{"compound": "undercoordinated O with one Hf neighbor near the interface of amorphous HfO₂ on monolayer MoS₂", "system": "2.0 Å into the amorphous HfO2 from interface 1", "method": "HSE06+D3(BJ)", "remark": "one site in one model; a metastable level; this method missed its lab check", "thermodynamic transition level ε(0/-1) relative to the valence band maximum of amorphous HfO₂ [eV]": 1.67, "CTL (0/-1) depth below the a-HfO₂ CBM [eV]": 3.88}
{"compound": "2H-aluminum nitride", "system": "P-for-Al substitution (P_Al), charge -3, spin 1/2, about C1 symmetry, nucleus: Al with 4 N at 1.85 to 1.90 Å, 5.64 Å from the atom with the most spin", "method": "r2SCAN on HSE06 geometries", "remark": "this charge is never the stable one; rough, as it's sensitive to the k-mesh; the isotropic part lacks core polarization", "isotropic component of the aluminum-27 hyperfine interaction [MHz]": 10.3, "b(²⁷Al) = (A_∥ − A_iso)/2 [MHz]": 0.30}
{"compound": "gas-phase reaction SiCl3(CH2CH2CH3) + SiH3OSiOSiH3 → SiCl(OSiH3)2(SiCl2(CH2CH2CH3))", "system": "second reactant: a molecular model of a twofold Si, which is a silylene; surface modeled: silica", "method": "PBE0-D3(BJ)//ωB97X-D3(BJ)", "remark": "not checked against measurements", "activation enthalpy at 298 K relative to the separated reactants on the singlet surface [kJ mol⁻¹]": 32.8}
{"compound": "one K atom on free-standing monolayer 1T-HfS2 with one S vacancy in the upper face", "system": "at the transition state for passing through", "method": "r2SCAN+rVV10", "height above the mid-plane of the sheet [Å]": -0.90, "Bader charge on the K atom [e]": 0.78, "nearest-neighbor K–S distance [Å]": 2.76, "nearest-neighbor K–Hf distance [Å]": 3.56, "deformation energy of the sheet [eV]": 4.39}
{"compound": "bare W(110)", "system": "reaction MoCl5 → MoCl4* + Cl* at a full inhibitor layer of 1,2,4-triazole (bound by triazole → C2H3N3*; 2.7 per nm²), less one molecule per cell,, 1.48 nm² cell, gas at 10 Pa", "method": "transition-state theory on optB88-vdW//r2SCAN+rVV10", "remark": "not checked against measurements; the product can fall back, so it assumes a further step that takes 1 s; with estimated vibrations", "lg(r_net / s⁻¹) per site, competing pathways excluded, T = 250 °C": -0.9, "lg(r_net / s⁻¹) per site, competing pathways excluded, T = 400 °C": -0.5, "lg(r_net / s⁻¹) per site, competing pathways excluded, T = 550 °C": -0.2}
{"compound": "MoO₂Cl₂* → MoO₂Cl* + Cl* on Mo(110) already carrying 3.6 × 10¹⁴ C₂H₅/cm²", "system": "1.12 nm² cell", "method": "harmonic transition-state theory on RPBE//rev-vdW-DF2", "remark": "it may split as it lands; no saddle, and the path may rise further; may be too fast, as any rise to the separated fragments isn't counted", "log10 of the forward rate constant in s⁻¹ at 200 °C": 11.6, "log10 of the forward rate constant in s⁻¹ at 300 °C": 11.8, "log10 of the forward rate constant in s⁻¹ at 400 °C": 12.0}
{"compound": "V_O in a-In-Zn-O (In:Zn = 5:1)", "system": "mean over sites, Fermi level at the conduction band minimum, against ½O2", "method": "HISS", "remark": "a learned potential made the glass; not checked against measurements; some of its traps are shallow in r2SCAN, and may ionise in a larger cell", "formation energy in charge state 0 [eV]": 3.67}
{"compound": "rutile-phase TiO₂ containing 2 Sc in place of Ti and 1 vacant O site per 8 formula units", "system": "lowest arrangement found, (101) film clamped to the lattice of IrO2, space group P1, the ideal rutile cell's axes", "method": "PBEsol", "remark": "not checked against measurements", "lattice parameter a [Å]": 4.643, "b [Å]": 4.476, "cell parameter along the c axis [Å]": 3.069, "V per formula unit [Å^3]": 31.81, "maximum absolute deviation of the lattice angles α, β, γ from 90° [°]": 3.5}
{"compound": "reaction Ni(iPr-amd)2* → Ni(iPr-amd)* + iPr-amd* on Al/Ni-terminated NiAl(110) precovered with 0.6 iPr-amd per nm²", "system": "1.64 nm² cell, iPr-amd: N,N'-diisopropylacetamidinate", "method": "optB88-vdW//rev-vdW-DF2", "remark": "the same calculation in rev-vdW-DF2 missed its lab check on clean surfaces' barriers; the barrier may be far too high, as the top wasn't joined to the reactant; any barrier to entering the layer is left out; no saddle, as the path falls straight to the products", "peak energy of the proposed reaction pathway with respect to the gaseous reactant [eV]": -1.19}
{"compound": "hydroxyl-terminated α-Al₂O₃(0001) (15.3 μ-OH/nm²)", "system": "band of the O-Si stretch of SiH2 bonded to Cl and O (one mode per cell) at the reacting site after the step O-H* + SiH2Cl2 → O-SiH2Cl* + HCl, 1.4 nm² cell", "method": "r2SCAN+rVV10", "remark": "such values missed their lab check in r2SCAN+rVV10; the product may have lower forms", "band position (harmonic approximation) [cm^-1]": 967, "harmonic frequency of the deuterated isotopologue (D replacing H) [cm^-1]": 969}
{"compound": "amorphous InGaZnO4 of low density (4.75 g/cm³)", "system": "O atom (bonded to 2 In, 1 Ga and 1 Zn; 2.51 Å from the defect) at interstitial H (charge -1; as H on metal; nearest metals In at 1.9 Å, In at 2.1 Å, In at 2.8 Å, In at 2.8 Å and Zn at 2.9 Å)", "method": "LAK on r2SCAN geometries", "remark": "such values missed their lab check; a learned potential made the glass; the structure isn't a minimum in HSE06; usually not the lowest form at this charge", "C_Q(¹⁷O) [MHz]": 2.70}
{"compound": "regular zinc-oxygen bond near the interface of amorphous SiO₂ on amorphous InGaZnO₄", "system": "0.6 Å into the amorphous SiO2 from interface 1, total charge 0, reaction: Zn-O + HF → Zn-F + H-O", "method": "HSE06 + transition-state theory with a kT/h prefactor", "remark": "one path at one site in one model; an end point may not be fully relaxed; not checked against measurements", "base-10 logarithm of the zero-point-corrected forward rate in s⁻¹ at 125 °C": -3.3, "base-10 logarithm of the zero-point-corrected forward rate in s⁻¹ at 400 °C": 3.5}
{"compound": "wurtzite gallium(III) nitride", "system": "Zn-for-Ga substitution (Zn_Ga), in its lowest form at each charge", "method": "DD-r2SCAN", "remark": "not checked against measurements", "charge-state -1 relaxation volume, Fermi level pinned to the valence band edge [Å^3]": 1.9, "relaxation volume (charge state -1, electron reservoir at the CBM) [Å^3]": -4.1, "strain derivative of the defect formation energy, dE_f/dε, for biaxial tension in the (001) plane, q = -1, E_F at the VBM [meV/%]": -11, "strain derivative of the defect formation energy under uniaxial tension along [100], charge state -1, Fermi level at the VBM [meV/%]": -4}
{"compound": "monolayer WSe₂ with an adsorbed W_3 cluster", "system": "lowest heaped or upright form", "method": "r2SCAN+rVV10", "minimum W-W interatomic distance in the cluster [Å]": 2.20, "shortest distance to a surface Se atom [Å]": 2.49, "q_B(cluster) [e]": 0.71, "net Hirshfeld spin moment of the cluster [Bohr magnetons]": 1.2, "adhesion energy from a single-point free-cluster reference at the supported geometry (positive if bound) [eV]": 2.65}
{"compound": "gas-phase dissociative ionization e⁻ + guan → (CH3)2NCNCH(CH3)2 + NiPr⁺ (rearranged) + 2 e⁻", "system": "parent molecule: the neutral radical of the N,N'-diisopropyl-2-dimethylamidoguanidinato ligand", "method": "ωB97M-V//ωB97X-D3(BJ)", "remark": "not checked against measurements", "thermodynamic threshold energy at 0 K [eV]": 9.71}
{"compound": "hexagonal InN (indium(III) nitride)", "space_group": "P6₃mc", "system": "Ge substituting for In at an IDB*-type inversion domain boundary on (101̄0), charge +1", "method": "r2SCAN", "remark": "not checked against measurements", "segregation energy at the site closest to the fault plane (negative = bound) [eV]": -0.020, "E_seg at the most stable site near the fault, negative for binding [eV]": -0.170}
{"compound": "bare (100)-oriented TiN surface", "system": "ordered monolayer of the amine C8H19N (R-NH2 → RNH2*, R = octyl)", "method": "rev-vdW-DF2", "remark": "not checked against measurements; a small difference, which magnifies errors", "incremental reaction energy per added molecule (3.20 → 3.74 nm⁻², negative if exothermic) [eV]": -0.9, "incremental reaction energy per added molecule (3.74 → 4.48 nm⁻², negative if exothermic) [eV]": -1.3}
{"compound": "monoclinic HfO2", "space_group": "P21/c", "system": "interstitial W, charge -1, spin 1/2, about C1 symmetry, nucleus: Hf with 7 O at 2.07 to 2.24 Å, 2.88 Å from the atom with the most spin", "method": "r2SCAN on HSE06 geometries", "remark": "hardly checked against measurements for such a metal; the isotropic part lacks core polarization", "isotropic hyperfine coupling constant of ¹⁷⁷Hf [MHz]": -8.40, "¹⁷⁷Hf anisotropic hyperfine parameter b (A∥ = a + 2b) [MHz]": -0.56}
{"compound": "coincidence interface of W(110) with N-terminated TiN(111)", "system": "matched at 14:13 surface cells, rotated by 0.8°, TiN strained by 0.8% and -2.2%", "method": "r2SCAN", "remark": "an idealized interface", "smallest cross-interface W-N distance [Å]": 2.06, "smallest cross-interface W-Ti distance [Å]": 2.92}
{"compound": "wurtzite GaN with Mg on 16.7% of the cation sites and Nb on 8.33% of the cation sites", "system": "stress-free, one quasi-random Ga36Mg8Nb4N48 cell", "method": "r2SCAN+rVV10", "V per cation [Å^3]": 23.54, "c/a ratio": 1.610, "u_avg (wurtzite internal parameter)": 0.3791}
{"compound": "fluorinated β-Ga2O3(010), with 11.6 F per nm²", "system": "reaction Ga(py)* + 3 F* → Ga vacancy + GaF3(py)(g) (py = pyridine) at a top Ga atom (originally bonded to 3 F and 2 O), 1.37 nm² cell", "method": "ωB97M-V//r2SCAN+rVV10", "remark": "not checked against measurements; the surface is metastable, as it has a lower form", "desorption energy (E_des) of the etch product [eV]": 5.23}
{"compound": "aqueous conversion of [Co(C2H3N3)2(H2O)4]²⁺ (octahedral, quartet, ligand bound by 2 ring N, protonated at ring N ×2) to [Co(C2H3N3)2(H2O)3]²⁺ (trigonal bipyramidal, quartet, ligand bound by 2 ring N, protonated at ring N ×2)", "system": "balanced by liquid water; ligand, in any protonation state: 1,2,4-triazole", "method": "r2SCAN-D4/SMD//B3LYP-D4 with no outer waters", "remark": "not checked against measurements", "change in standard Gibbs free energy at 25 °C [kJ mol⁻¹]": 18.9}
{"compound": "α-cristobalite SiO2(101) with 4.9 single silanols per nm²", "system": "etch step (*O)3SiCl + H2O(g) → (*O)2SiCl(OH) + *OH (H2O breaking the Si-O back bond), 1.63 nm² cell", "method": "rev-vdW-DF2//r2SCAN+rVV10", "remark": "r2SCAN+rVV10 missed its lab check on barriers; a higher saddle may lie on the way", "activation barrier relative to the adsorbed reactants [eV]": 1.62, "saddle-point energy relative to the separated-reactant asymptote [eV]": 1.01, "reverse activation barrier [eV]": 1.04}
{"compound": "a single Cu adatom on two layers of pseudomorphic Ru on Cu(111)", "method": "transition-state theory on r2SCAN+rVV10", "remark": "not checked against measurements; the adatom is partly embedded, or the surface buckles under it; probably depends on the cell's size; the slab's magnetism may be an artefact; the added element's arrangement is assumed; the prefactor is assumed, and may be tenfold off", "adatom hop rate per path along the easy diffusion direction at 25 °C [s⁻¹]": 690, "adatom hop rate per path along the easy diffusion direction at 100 °C [s⁻¹]": 86000, "adatom hop rate per path along the easy diffusion direction at 250 °C [s⁻¹]": 2.3e+07, "adatom hop rate per path along the easy diffusion direction at 400 °C [s⁻¹]": 5.5e+08}